Ho2Ru2O7 [Fd-3m]; r2SCAN; electron density-of-states effective mass: 1.2 m_e; N_c at 300 K: 3.2e+19 cm^-3; separation between the lowest conduction band and the next one of the same spin: 0.27 eV; effective hole mass: 2.0 m_e; m*_DOS,h: 1.9 m_e; effective density of states in the valence band at 300 K: 6.6e+19 cm^-3
monoclinic CdCa2BaBr8 [P2/m]; r2SCAN+rVV10; electron density-of-states effective mass: 0.57 m_e; N_c at 300 K: 1.1e+19 cm^-3; gap to the next-higher conduction band: 1.43 eV; effective hole mass: 5.6 m_e; m*_DOS,h: 8.2 m_e; effective density of states in the valence band at 300 K: 5.9e+20 cm^-3
monoclinic TmTb2Li3Se6 [C2/m]; r2SCAN; electron density-of-states effective mass: 1.2 m_e; N_c at 300 K: 3.1e+19 cm^-3; gap to the next-higher conduction band: 0.56 eV; effective hole mass: 0.77 m_e; m*_DOS,h: 2.2 m_e; effective density of states in the valence band at 300 K: 7.9e+19 cm^-3
orthorhombic ThMgN2 [Pnma]; r2SCAN; electron density-of-states effective mass: 0.60 m_e; N_c at 300 K: 1.2e+19 cm^-3; gap to the next-higher conduction band: 0.83 eV; effective hole mass: 1.2 m_e; m*_DOS,h: 2.4 m_e; effective density of states in the valence band at 300 K: 9.1e+19 cm^-3
triclinic C26H10F8 [P-1]; r2SCAN+rVV10; electron density-of-states effective mass: 4.5 m_e; N_c at 300 K: 2.4e+20 cm^-3; gap to the next-higher conduction band: 0.30 eV; effective hole mass: 11 m_e; m*_DOS,h: 10 m_e; effective density of states in the valence band at 300 K: 8.3e+20 cm^-3
tetragonal OsCs4O4 [I4/m]; r2SCAN; electron density-of-states effective mass: 13 m_e; N_c at 300 K: 1.2e+21 cm^-3; separation between the lowest conduction band and the next one of the same spin: 0.54 eV; effective hole mass: 34 m_e; m*_DOS,h: 18 m_e; effective density of states in the valence band at 300 K: 1.9e+21 cm^-3
Cu6TeSe2 [C2/c]; r2SCAN; electron density-of-states effective mass: 0.43 m_e; N_c at 300 K: 7.1e+18 cm^-3; gap to the next-higher conduction band: 0.98 eV; effective hole mass: 0.50 m_e; m*_DOS,h: 0.92 m_e; effective density of states in the valence band at 300 K: 2.2e+19 cm^-3
B5H9 [I4mm]; r2SCAN+rVV10; electron density-of-states effective mass: 1.4 m_e; N_c at 300 K: 4.4e+19 cm^-3; gap to the next-higher conduction band: 0.99 eV; effective hole mass: 3.4 m_e; m*_DOS,h: 5.9 m_e; effective density of states in the valence band at 300 K: 3.6e+20 cm^-3
triclinic C20H22AuF6N2O6Sb [P-1]; r2SCAN+rVV10; electron density-of-states effective mass: 4.2 m_e; N_c at 300 K: 2.2e+20 cm^-3; gap to the next-higher conduction band: 0.36 eV; effective hole mass: 4.5 m_e; m*_DOS,h: 7.2 m_e; effective density of states in the valence band at 300 K: 4.8e+20 cm^-3
triclinic InRbI3 [P-1]; r2SCAN+rVV10; electron density-of-states effective mass: 2.0 m_e; N_c at 300 K: 7.2e+19 cm^-3; gap to the next-higher conduction band: 1.24 eV; effective hole mass: 1.7 m_e; m*_DOS,h: 3.6 m_e; effective density of states in the valence band at 300 K: 1.7e+20 cm^-3
SrCeO2Br [Cmc21]; r2SCAN+U; electron density-of-states effective mass: 0.38 m_e; N_c at 300 K: 6e+18 cm^-3; separation between the lowest conduction band and the next one of the same spin: 0.67 eV; energy separation to the opposite-spin conduction band minimum: 0.09 eV; m*_DOS,h: 26 m_e; effective density of states in the valence band at 300 K: 3.4e+21 cm^-3
brandtite (Ca2Mn(AsO4)2·2H2O); r2SCAN+U; electron density-of-states effective mass: 0.47 m_e; N_c at 300 K: 8.1e+18 cm^-3; separation between the lowest conduction band and the next one of the same spin: 0.74 eV; m*_DOS,h: 20 m_e; effective density of states in the valence band at 300 K: 2.2e+21 cm^-3; E(VB) − E(VB−1) in the spin channel of the valence-band maximum: 0.00 eV
orthorhombic MgBa2S3 [Pnma]; r2SCAN+rVV10; electron density-of-states effective mass: 0.62 m_e; N_c at 300 K: 1.2e+19 cm^-3; gap to the next-higher conduction band: 0.37 eV; effective hole mass: 2.2 m_e; m*_DOS,h: 3.1 m_e; effective density of states in the valence band at 300 K: 1.4e+20 cm^-3
triclinic K2U3O20I4 [P-1]; r2SCAN; electron density-of-states effective mass: 22 m_e; N_c at 300 K: 2.5e+21 cm^-3; gap to the next-higher conduction band: 0.00 eV; effective hole mass: 26 m_e; m*_DOS,h: 13 m_e; effective density of states in the valence band at 300 K: 1.1e+21 cm^-3
Ba2FeWO6 [R-3m]; r2SCAN+U; electron density-of-states effective mass: 6.6 m_e; N_c at 300 K: 4.2e+20 cm^-3; separation between the lowest conduction band and the next one of the same spin: 0.00 eV; effective hole mass: 12 m_e; m*_DOS,h: 12 m_e; effective density of states in the valence band at 300 K: 9.8e+20 cm^-3
orthorhombic SnAsO4F [Pnma]; r2SCAN; electron density-of-states effective mass: 0.38 m_e; N_c at 300 K: 6e+18 cm^-3; gap to the next-higher conduction band: 2.08 eV; effective hole mass: 3.8 m_e; m*_DOS,h: 4.3 m_e; effective density of states in the valence band at 300 K: 2.2e+20 cm^-3
triclinic C7H5NO5Sr [P-1]; r2SCAN+rVV10; electron density-of-states effective mass: 9.8 m_e; N_c at 300 K: 7.7e+20 cm^-3; gap to the next-higher conduction band: 0.08 eV; effective hole mass: 8.4 m_e; m*_DOS,h: 8.9 m_e; effective density of states in the valence band at 300 K: 6.7e+20 cm^-3
monoclinic CuCsH2F8 [C2/m]; r2SCAN; electron density-of-states effective mass: 8.7 m_e; N_c at 300 K: 6.4e+20 cm^-3; gap to the next-higher conduction band: 0.12 eV; effective hole mass: 8.5 m_e; m*_DOS,h: 13 m_e; effective density of states in the valence band at 300 K: 1.2e+21 cm^-3
monoclinic Bi2Rb3CsO5 [Cm]; r2SCAN; electron density-of-states effective mass: 3.5 m_e; N_c at 300 K: 1.7e+20 cm^-3; gap to the next-higher conduction band: 0.43 eV; effective hole mass: 12 m_e; m*_DOS,h: 11 m_e; effective density of states in the valence band at 300 K: 9.4e+20 cm^-3
monoclinic SnAuBiTe3 [P21/m]; r2SCAN+rVV10; electron density-of-states effective mass: 0.62 m_e; N_c at 300 K: 1.2e+19 cm^-3; gap to the next-higher conduction band: 0.41 eV; effective hole mass: 0.27 m_e; m*_DOS,h: 1.3 m_e; effective density of states in the valence band at 300 K: 3.8e+19 cm^-3
monoclinic BaSI [C2/m]; r2SCAN+rVV10; electron density-of-states effective mass: 2.6 m_e; N_c at 300 K: 1.1e+20 cm^-3; gap to the next-higher conduction band: 1.85 eV; effective hole mass: 1.3 m_e; m*_DOS,h: 2.7 m_e; effective density of states in the valence band at 300 K: 1.1e+20 cm^-3
MnFe3(PO4)4 [Pmn21]; r2SCAN+U; electron density-of-states effective mass: 7.5 m_e; N_c at 300 K: 5.1e+20 cm^-3; separation between the lowest conduction band and the next one of the same spin: 0.00 eV; energy separation to the opposite-spin conduction band minimum: 0.69 eV; effective hole mass: 6.2 m_e; m*_DOS,h: 3.3 m_e
MgNiAs2O7 [P21/c]; r2SCAN+U; electron density-of-states effective mass: 0.45 m_e; N_c at 300 K: 7.7e+18 cm^-3; separation between the lowest conduction band and the next one of the same spin: 0.28 eV; effective hole mass: 17 m_e; m*_DOS,h: 16 m_e; effective density of states in the valence band at 300 K: 1.5e+21 cm^-3
Na2CuPS4 [I-4]; r2SCAN; electron density-of-states effective mass: 4.5 m_e; N_c at 300 K: 2.4e+20 cm^-3; gap to the next-higher conduction band: 0.39 eV; effective hole mass: 3.7 m_e; m*_DOS,h: 8.7 m_e; effective density of states in the valence band at 300 K: 6.4e+20 cm^-3
triclinic C10H12O3N2 [P1]; r2SCAN+rVV10; electron density-of-states effective mass: 3.2 m_e; N_c at 300 K: 1.4e+20 cm^-3; gap to the next-higher conduction band: 0.32 eV; effective hole mass: 9.4 m_e; m*_DOS,h: 12 m_e; effective density of states in the valence band at 300 K: 1e+21 cm^-3
scheelite-type WPbO4; r2SCAN; electron density-of-states effective mass: 4.5 m_e; N_c at 300 K: 2.4e+20 cm^-3; gap to the next-higher conduction band: 0.38 eV; effective hole mass: 1.7 m_e; m*_DOS,h: 4.9 m_e; effective density of states in the valence band at 300 K: 2.7e+20 cm^-3
monoclinic CdCN3H6I3 [Cc]; r2SCAN+rVV10; electron density-of-states effective mass: 0.43 m_e; N_c at 300 K: 7e+18 cm^-3; gap to the next-higher conduction band: 0.26 eV; effective hole mass: 2.6 m_e; m*_DOS,h: 5.9 m_e; effective density of states in the valence band at 300 K: 3.6e+20 cm^-3
rhombohedral BiEr3Na4S8 [R-3m]; r2SCAN; electron density-of-states effective mass: 1.1 m_e; N_c at 300 K: 3.1e+19 cm^-3; gap to the next-higher conduction band: 0.00 eV; effective hole mass: 1.3 m_e; m*_DOS,h: 5.9 m_e; effective density of states in the valence band at 300 K: 3.6e+20 cm^-3
monoclinic RbPO3 [P21/c]; r2SCAN; electron density-of-states effective mass: 0.49 m_e; N_c at 300 K: 8.5e+18 cm^-3; gap to the next-higher conduction band: 1.01 eV; effective hole mass: 13 m_e; m*_DOS,h: 12 m_e; effective density of states in the valence band at 300 K: 1.1e+21 cm^-3
triclinic C11H10Cl4N2Pd [P-1]; r2SCAN+rVV10; electron density-of-states effective mass: 6.8 m_e; N_c at 300 K: 4.5e+20 cm^-3; gap to the next-higher conduction band: 0.02 eV; effective hole mass: 8.1 m_e; m*_DOS,h: 8.0 m_e; effective density of states in the valence band at 300 K: 5.7e+20 cm^-3
K2HgTiS4 [I-4]; r2SCAN+rVV10; electron density-of-states effective mass: 0.72 m_e; N_c at 300 K: 1.5e+19 cm^-3; gap to the next-higher conduction band: 0.83 eV; effective hole mass: 2.0 m_e; m*_DOS,h: 5.7 m_e; effective density of states in the valence band at 300 K: 3.4e+20 cm^-3
tetragonal In2BeCl4 [I-42m]; r2SCAN+rVV10; electron density-of-states effective mass: 0.22 m_e; N_c at 300 K: 2.6e+18 cm^-3; gap to the next-higher conduction band: 2.42 eV; effective hole mass: 0.086 m_e; m*_DOS,h: 0.55 m_e; effective density of states in the valence band at 300 K: 1e+19 cm^-3